{"compound": "cobalt diselenide(001) surface", "space_group": "Fd-3m", "system": "11.9 Å thick film", "method": "DFT (r2SCAN)", "remark": "doubtful: it includes the strain energy of another functional's geometry", "surface energy [J/m2]": 0.56}
{"compound": "YbPtSb", "space_group": "F-43m", "system": "(110) surface, 11.5 Å film", "method": "DFT (PBEsol)", "surface energy [J/m2]": 1.04}
{"compound": "Y3Ni2CuAl3(10-10) surface", "space_group": "P-62m", "system": "18.1 Å thick film", "method": "MACE-MPA-0 (machine-learned potential)", "surface energy [J/m2]": 1.35}
{"compound": "lanthanum vanadate(001) surface", "space_group": "I41/a", "system": "5.9 Å thick film", "method": "DFT (r2SCAN)", "surface energy [J/m2]": 0.70}
{"compound": "Ti3MoIr2(100) surface", "space_group": "Cmmm", "system": "10.9 Å thick film", "method": "PET-MAD-S 1.6 (machine-learned potential)", "surface energy [J/m2]": 2.74}
{"compound": "TaPd(101) surface", "space_group": "P4/mmm", "system": "11.5 Å thick film", "method": "r2SCAN+SOC", "surface energy [J/m2]": 2.30}
{"compound": "In2GaAs3", "space_group": "Cmc21", "system": "(100) surface, 4.1 Å film", "method": "r2SCAN+D3(BJ)", "surface energy [J/m2]": 0.57}
{"compound": "CaScNi2Al4(010) surface", "space_group": "Amm2", "system": "4.0 Å thick film", "method": "PET-OMat-S (machine-learned potential)", "surface energy [J/m2]": 1.34}
{"compound": "K4ThO4(010) surface", "space_group": "C2/m", "system": "5.6 Å thick film", "method": "hybrid DFT (HSE06)", "surface energy [J/m2]": 0.68}
{"compound": "AlSiP3", "space_group": "Pnma", "system": "(001) surface, 9.1 Å film", "method": "revTPSS", "remark": "doubtful: it includes the strain energy of another functional's geometry", "surface energy [J/m2]": 0.73}
{"compound": "ScPtNiSn(110) surface", "space_group": "F-43m", "system": "9.0 Å thick film", "method": "DFT (PBEsol)", "surface energy [J/m2]": 1.26}
{"compound": "SrLaTeSe(11-20) surface", "space_group": "R3m", "system": "6.6 Å thick film", "method": "hybrid DFT (HSE06)", "remark": "doubtful: it includes the strain energy of another functional's geometry", "surface energy [J/m2]": 0.71}
{"compound": "Be2Hf(11-20) surface", "space_group": "P6/mmm", "system": "7.5 Å thick film", "method": "TM", "surface energy [J/m2]": 3.01}
{"compound": "tetragonal CePdAl3(100) surface", "system": "6.4 Å thick film", "method": "DFT (r2SCAN)", "surface energy [J/m2]": 1.49}
{"compound": "MnIrCoAl(110) surface", "space_group": "F-43m", "system": "4.1 Å thick film", "method": "PBEsol+SOC", "surface energy [J/m2]": 2.47}
{"compound": "IrCo2NiGa4", "space_group": "R-3m", "system": "(11-20) surface, 6.2 Å film", "method": "DFT (PBEsol)", "surface energy [J/m2]": 1.48}